Calculated properties

Re diffusing interstitially in B<sub>2</sub>Ti (P6/mmm, hexagonal) was studied in r²SCAN (remark: not checked against measurements), where its migration barrier (within the (001) plane) equals 0.73 eV, its migration barrier (in all three dimensions) equals 1.58 eV, its energy of the true interstitial above the lowest form, where it takes a host atom's site equals 0.19 eV and its migration barrier as a true interstitial, never resting on a host atom's site equals 0.54 eV. A Ga atom (neighbours O at 1.88, 1.90, 1.98, 1.99 and 2.08 Å; nearest metal Ga at 2.95 Å; 2.54 Å from the defect) at interstitial H (charge +1; as a hydroxyl; nearest metals Ga at 2.5 Å, Ga at 2.5 Å, Ga at 3.3 Å, Zn at 3.4 Å and Ga at 3.5 Å) in amorphous phase of In-Ga-Zn-O with 1:3:2 cation stoichiometry was studied in r2SCAN ΔSCF (remark: not checked against measurements; a learned potential made the glass; without the cell's charged background, about 0.2 eV higher per unit of positive charge), where its core-level Ga 2p binding-energy shift (relative to its element's mean in the defect-free film) equals 0.72 eV. Within harmonic transition-state theory on optB88-vdW//rev-vdW-DF2, the reaction SiH<sub>2</sub>Cl<sub>2</sub>* → SiHCl<sub>2</sub>* + H* on Si-terminated PtSi(011) (axes b < a < c) precovered with 6.3 Cl per nm² (lateral cell area: 1.58 nm²) (remark: the same calculation in rev-vdW-DF2 missed its lab check on clean surfaces' barriers; the surface itself rearranges) is found to have a log10 of the forward rate constant in s⁻¹ (200 °C) of 0.6, a log10 of the forward rate constant in s⁻¹ (300 °C) of 2.5, a log10 of the forward rate constant in s⁻¹ (400 °C) of 3.8, a log10 of the backward rate constant in s⁻¹ (300 °C, per site at unit coverages) of 5.6 and a log10 of the reaction probability per collision from the gas (300 °C, if the layer doesn't block it) of -10.3. Within PBE0-D3(BJ) on r2SCAN+rVV10 geometries, one Kr atom in non-crystalline MgAl<sub>2</sub>O<sub>4</sub> (min.-energy site, 1 cell, d(center–nearest atom) = 1.63 Å in pristine glass, min. contact d(Kr···O) = 2.63 Å) (remark: not checked against measurements; a learned potential made the glass; bonds of the glass change) is found to have a solution energy (from the free gas, negative if bound) of 2.59 eV. Cleavage through a sheet of interstitial N in the (100) plane of Mo (Im-3m) (2.52 N per nm² or 1 per 4 primitive cells of the plane, neutral cell, cut between atomic planes 1.58 Å apart) was studied in r²SCAN (remark: not checked against measurements; r2SCAN probably overstates the clean faces' magnetism), where its change in the rigid work of separation per N atom (from the pure crystal's) equals -2.04 eV, its peak traction (in rigid separation) equals 39.5 GPa and its relative change in the peak traction (from the pure crystal's) equals -7.9 %. A surface Cu atom (bonded to 9 Cu, and to Al of the adsorbate; 0.1 Å below the adsorbate-free surface's top heavy atom) beside intact adsorbed Al(OMe)3 on bare Cu(111) surface (adsorbed at an areal density of 1.14/nm²) was studied in r2SCAN+rVV10, where its shortest bond length Cu-Cu equals 2.44 Å, its longest bond length Cu-Cu equals 2.59 Å and its bond length Cu-Al (to the adsorbate) equals 2.46 Å. Within HSE06 on r2SCAN geometries, a Zn atom (bonded to 4 O at 1.93 to 2.07 Å) in amorphous In-Zn oxide (In:Zn = 1:2) (defect-free, quenched sample 5) (remark: such values missed their lab check; a learned potential made the glass) is found to have a quadrupole coupling C_Q of ⁶⁷Zn of -16.8 MHz. Within r2SCAN+rVV10, a free-standing Hf<sub>0.5</sub>Zr<sub>0.5</sub>O<sub>2</sub> slab (parent phase: antipolar orthorhombic Pbca, orientation: (100), cation layers: 6) (hkl for a 10.0 × 5.2 × 5.1 Å cell, Hf/Zr planes alternating, 1 × (O → 2 Cl) per face per 27 Å²) (remark: not checked against measurements) is found to have an effective coordination number in cation layer 1 (counted from the surface, mean of both faces) of 6.2, an effective coordination number in cation layer 2 (counted from the surface, mean of both faces) of 6.8 and an effective coordination number in cation layer 3 (counted from the surface, mean of both faces) of 6.8. Ta(NMe2)5 adsorbed on Ge(100)-(2×1), with one H on each dimer atom (coverage 0.78 per nm², reacted: TaC10H31N5 (with H from the surface, on Ge)) was studied in rev-vdW-DF2//r2SCAN+rVV10 (remark: not checked against measurements; other products may be lower), where its reactive adsorption energy from the gas (negative if exothermic) equals -1.07 eV. Within DFT-LDA, P21/c monoclinic Hf<sub>0.5</sub>Zr<sub>0.5</sub>O<sub>2</sub> with cation-site Y (6.25%) and anion-site Cl (3.12%) (zero stress, one Hf<sub>15</sub>Zr<sub>15</sub>Y<sub>2</sub>O<sub>62</sub>Cl<sub>2</sub> special quasirandom structure (SQS)) (remark: not checked against measurements) is found to have a mean optical permittivity of 5.18. an additional O atom in a-Ru<sub>50</sub>Zr<sub>50</sub> (in one cell, at the highest saddle of the easiest endless path, with nearby atoms Zr 2.04, Zr 2.04, Ru 2.06 Å away) was studied in r²SCAN (remark: a learned potential made the glass), where its Bader charge of O equals -1.28 e, its rough partial volume of O equals 8.4 Å³ and its largest displacement of a host atom (one of Ru) equals 0.36 Å. Within G0W0@ωB97X-D3(BJ)//ωB97X-D3(BJ), gaseous Si(tBu)F3 (name: (tert-butyl)trifluorosilane) is found to have a binding energy of occupied level 1 (counted from the highest, with levels of like energy grouped) of 11.3 eV, a binding energy of occupied level 2 (counted from the highest, with levels of like energy grouped) of 12.5 eV, a binding energy of occupied level 3 (counted from the highest, with levels of like energy grouped) of 13.7 eV, a binding energy of occupied level 4 (counted from the highest, with levels of like energy grouped) of 14.2 eV, a binding energy of occupied level 5 (counted from the highest, with levels of like energy grouped) of 15.4 eV and a binding energy of occupied level 6 (counted from the highest, with levels of like energy grouped) of 15.5 eV. Zn2SnO4 (P4122) with Sb on 12.5% of the Zn sites (3.1×10²¹ cm⁻³) (periodic array of neutral dopants, site beside 4 O, at the undoped r2SCAN lattice, site symmetry 2, no spin-orbit coupling) was studied in LAK on r2SCAN geometries (remark: not checked against measurements; its carriers are neither clearly free nor bound), where its computed mean energy of the impurity band in the gap (above the valence band edge) equals 1.17 eV, its computed bottom of the impurity band in the gap (above the valence band edge) equals 0.28 eV, its computed top of the impurity band in the gap (above the valence band edge) equals 1.60 eV, its filling of the impurity band in the gap equals 100 %, its share on Sb of the impurity band in the gap equals 30 % and its share on Sb's neighbors of the impurity band in the gap equals 48 %. Within ωB97M-V/C-PCM//B3LYP-D4, the aqueous cleavage of the Si-N bond of Si(NH2)2(OH)-NHSiH3 (a cluster model of silicon nitride) by NH2OH (by its O) (3 further explicit waters, etchant at 1 mol/L, associative path) (remark: this method missed its lab check) is found to have a Gibbs energy of the third intermediate relative to the separated reactants (adduct, 25 °C) of 60.2 kJ/mol. A surface Si atom (bonded to 3 Co and Si, and to O of the adsorbate; 0.6 Å above the adsorbate-free surface's top heavy atom) beside intact adsorbed RuO4 on Si-terminated bare CoSi<sub>2</sub>(111) surface (outermost trilayer Si-Co-Si) (adsorbed at an areal density of 0.91/nm²) was studied in RPBE ΔSCF on r2SCAN+rVV10 geometries (remark: its lab check passed, but had no case like this; partly dissociated, with a bond stretched by over 18%; may be in another magnetic state; at best metastable, as a reacted form is lower; a bond of the surface opens), where its core-level Si 2p3/2 binding energy (from the Fermi level, calibrated to one measured line) equals 99.13 eV and its core-level Si 2p3/2 binding-energy shift (relative to the substrate's own line) equals -0.37 eV. Within r2SCAN+rVV10, the reaction Ti(Me2amd)* + 3 F* → Ti vacancy + TiF3(Me2amd)(g) (Me2amd = N,N'-dimethylacetamidinate) at a top Ti atom (originally bonded to 4 O and 2 F) on anatase TiO<sub>2</sub>(101) covered with 10.3 F per nm² (A = 1.16 nm² per surface cell) (remark: not checked against measurements) is found to have a desorption energy of the etch product of 3.73 eV. Within r2SCAN+rVV10, Ti substituting for Al at the coincidence interface of NiAl(110) with two sheets of graphene (solute on the Al site of highest compression, interfacial coverage 1 atom / 1.04 nm², surface cells matched 9:20, rotation 30°, graphene strained 0.8% and -1.2%) (remark: not checked against measurements; an idealized interface, with no sites tried inside the graphene) is found to have a segregation energy from a substitutional site in bulk NiAl (negative if bound) of -0.18 eV. One impact of a neutral 50 eV Ar atom on amorphous SiO<sub>2</sub> surface with a free OH density of 1.4 nm⁻² (incident along the normal, aimed at a point 0.1 Å from the highest Si atom, on a line that passes 1.28 Å from O at the top and 1.96 Å from H 0.1 Å above the top, slab at 0 K, at the moment of the greatest force on the projectile) was studied in r2SCAN+rVV10 on r2SCAN geometries (remark: not checked against measurements; one trajectory, not a mean; a learned potential made the glass), where its potential energy (relative to the slab at rest and the projectile far away) equals 23.96 eV. P on Al's site in Al4Sb3As (P-43m) (an ordered alloy) was studied in HSE, where its distance from the P atom to its nearest neighbour, As (charge +2) equals 2.44 Å, its displacement of the P atom from the lattice site (charge +2) equals 0.02 Å, its distance from the P atom to its nearest neighbour, Sb (charge +1) equals 2.59 Å, its displacement of the P atom from the lattice site (charge +1) equals 0.07 Å, its distance from the P atom to its nearest neighbour, Sb (charge 0) equals 2.57 Å and its displacement of the P atom from the lattice site (charge 0) equals 0.20 Å. A Ga atom (neighbours O at 1.86, 1.89, 1.91, 2.03 and 2.08 Å; nearest metal Ga at 3.03 Å; 2.99 Å from the defect) at an O vacancy (charge +2; the missing O was bonded to 3 Ga; nearest metals Ga at 1.9 Å, Ga at 2.2 Å, Ga at 2.8 Å, Ga at 3.0 Å and Ga at 3.3 Å) in a-InGaO (In:Ga = 1:5) was studied in r²SCAN (remark: not checked against measurements; a learned potential made the glass; includes a lasting rearrangement of the glass; without the cell's charged background, about 0.2 eV higher per unit of positive charge; with the core hole its sign may differ), where its initial-state Ga 1s binding-energy shift (relative to its element's mean in the defect-free film) equals -0.78 eV and its initial-state Ga 1s binding-energy shift (relative to the same atom without the defect) equals -0.60 eV. Within RPBE//rev-vdW-DF2, CCO(ads) → CO(ads) + C(ads) on mixed-terminated (Al/Ru) RuAl(110) (remark: not checked against measurements) is found to have a reaction energy (each species adsorbed separately) of -1.11 eV. Si-Si scission by F⁻(aq) (Si model cluster: SiH(SiH<sub>3</sub>)<sub>2</sub>-SiH<sub>3</sub>) (1 M etchant, 4 more waters treated explicitly, associative channel) was studied in PBE0-D3(BJ)/SMD//B3LYP-D4 (remark: this method missed its lab check), where its Gibbs energy of the reactant complex relative to the separated reactants (25 °C) equals 31.5 kJ/mol, its Gibbs energy of the first transition state relative to the separated reactants (Si-F forms, 25 °C) equals 64.9 kJ/mol, its Gibbs energy of the first intermediate relative to the separated reactants (adduct, 25 °C) equals 58.2 kJ/mol, its Gibbs energy of the second intermediate relative to the separated reactants (with the bond broken and a new group on the center, 25 °C) equals 110.1 kJ/mol, its Gibbs energy of the third intermediate relative to the separated reactants (with the bond broken and a new group on the center, 25 °C) equals 118.9 kJ/mol and its Gibbs energy of the fourth transition state relative to the separated reactants (H transfer, 25 °C) equals 116.7 kJ/mol. Within LAK on r2SCAN geometries, an O atom (bonded to 3 In and 1 Ga; 2.66 Å from the defect) at an O vacancy holding two H (charge 0; as two H on metals; the missing O was bonded to 4 In; nearest metals In at 2.2 Å, In at 2.2 Å, In at 2.2 Å, In at 2.4 Å and In at 3.7 Å) in a-InGaO (In:Ga = 3:1) (remark: such values missed their lab check; a learned potential made the glass) is found to have a quadrupole coupling C_Q of ¹⁷O of 2.52 MHz. CH3CHOH adsorbed on Ru(0001) precovered with 1.9 (MeCp) per nm² (1.59 nm² cell) was studied in rev-vdW-DF2 (remark: this method missed its lab check on clean surfaces), where its formation energy (against CH4(g), H2O(g) and H2(g)) equals 1.39 eV. P on Nb's site in amorphous NbN (mean over sites) was studied in RPBE on r2SCAN geometries (remark: not checked against measurements; a learned potential made the glass), where its substitution energy (against bulk P and bulk Nb) equals 2.63 eV. The Se<sub>P</sub>–v<sub>P</sub> pair in InP (charge +1, spin 1/2, about C1 symmetry, nucleus: In with 3 P at 2.55 to 2.60 Å and 1 In at 3.14 Å, with the most spin) was studied in HSE (remark: this charge is never the stable one; the isotropic part lacks core polarization), where its principal ¹¹⁵In hyperfine value (smallest in size) equals 1416 MHz, its principal ¹¹⁵In hyperfine value (middle in size) equals 1426 MHz and its principal ¹¹⁵In hyperfine value (largest in size) equals 1640 MHz. The Mo<sub>In</sub>–O<sub>i</sub> pair in bixbyite In<sub>2</sub>O<sub>3</sub> (charge 0, spin 1/2, on the In site with 6 O at a mean 2.19 Å, about C1 symmetry, nucleus: In with 6 O at 2.13 to 2.24 Å, 3.42 Å from the atom with the most spin) was studied in HSE (remark: the isotropic part lacks core polarization), where its principal ¹¹⁵In hyperfine value (smallest in size) equals 173 MHz, its principal ¹¹⁵In hyperfine value (middle in size) equals 173 MHz and its principal ¹¹⁵In hyperfine value (largest in size) equals 182 MHz. The Mg<sub>Si</sub>–Si<sub>N</sub> pair in beta-N<sub>4</sub>Si<sub>3</sub> (charge 0, spin 1/2, on the N site with 3 Si at a mean 1.73 Å, about Cs symmetry, nucleus: N with 3 Si at 1.72 to 1.77 Å, 4.57 Å from the atom with the most spin) was studied in HSE, where its isotropic ¹⁴N hyperfine coupling a equals 39.2 MHz, its axial ¹⁴N hyperfine coupling b (A∥ = a + 2b) equals 4.15 MHz, its quadrupole coupling eQVzz/h of ¹⁴N equals -2.00 MHz, its field-gradient asymmetry η equals 0.14, its net spin on the atom (in its Voronoi cell) equals 0.089 electrons and its net s spin on the atom (in its PAW sphere) equals 0.013 electrons. Within r2SCAN+rVV10, Co(0001) + 9.5 Cl/nm² (adsorbed on the bare surface) (A = 0.63 nm² per surface cell) (remark: from a provisional projection) is found to have a mean Cl-Co ICOHP (added Cl bonded to 3 Co, in an fcc hollow) of -1.53 eV and a mean Cl-Co bond order ICOBI (added Cl bonded to 3 Co, in an fcc hollow) of 0.23. The recoil ejection of Si(OH) from the surface of amorphous Si2N2O with 1.7 NH2, 3.4 OH and 3.4 NH per nm² (kick along the outward normal to the group Si(OH) as a whole, which has 1 Si-O and 2 Si-N bonds to the surface and whose Si lies 2.26 Å below the highest atom, 1.18 nm² cell at 0 K, one trajectory after a recoil of 21.47 eV, the departing fragment being the kicked atoms with any ligands that hung on them, less any that have broken away) was studied in r2SCAN molecular dynamics (remark: a learned potential made the glass), where its rise of the departing fragment (at 5.66 fs) equals 0.53 Å, its rise of the departing fragment (at 11.49 fs) equals 1.02 Å, its rise of the departing fragment (at 18.41 fs) equals 1.51 Å, its rise of the departing fragment (at 27.08 fs) equals 2.01 Å, its rise of the departing fragment (at 37.86 fs) equals 2.51 Å and its rise of the departing fragment (at 51.86 fs) equals 3.03 Å. The Si<sub>Al</sub>–H<sub>i</sub> pair in AlAs (charge 0, C3v symmetry, local vibrational mode: the 2nd highest of 2, a bend or wag of H across its bond to Si, 2-fold degenerate) was studied in RPBE at r2SCAN's lattice, where its harmonic wavenumber (64-site cell, one k-point) equals 856 cm-1. Within LAK ΔSCF on r2SCAN geometries, an In atom (neighbours O at 2.11, 2.16, 2.17, 2.19, 2.22 and 2.25 Å; nearest metal In at 3.17 Å) in a-InZnO (In:Zn = 2:1) (non-defective cell, melt-quench realization 7) (remark: not checked against measurements; a learned potential made the glass) is found to have a core-level In 3d binding-energy shift (relative to its element's mean in the defect-free film) of -0.33 eV.